DFT results

formula; symmetry; case; theory; result; lab value
HfSn₃O₈; Cmmm, No. 65; -; DFT (PBEsol); "density 7.471 g/cm³; mean distance to the nearest neighbour 2.068 Å; lattice constant a 6.759 Å; lattice constant b 6.780 Å; lattice constant c 6.428 Å; mean distance from the Sn site to its 6 nearest neighbours 2.075 Å"; -
PbSrTi2O6; Fm-3m; -; DFT (r2SCAN); "density 6.670 g/cm³; mean distance to the nearest neighbour 2.126 Å; lattice constant a 7.854 Å; mean distance from the Pb site to its 12 nearest neighbours 2.777 Å"; -
boron nitride (BN); F4̄3m, No. 216; (001)-plane biaxial strain: +1%; DFT (PBE); "density 3.405 g/cm³; mean distance to the nearest neighbour 1.578 Å; shortest distance from B to its first shell of neighbours 1.578 Å; longest distance from B to its first shell of neighbours 1.578 Å; strain normal to the (001) plane -0.438 %"; unstrained BN (cubic (β), F-43m): density 3480 kg/m³
Y3In2BN6; P4mm; -; DFT (PBE); "density 6.058 g/cm³; mean distance to the nearest neighbour 1.997 Å; lattice constant a 3.517 Å; lattice constant c 13.10 Å; mean distance from the B site to its 2 nearest neighbours 1.502 Å"; -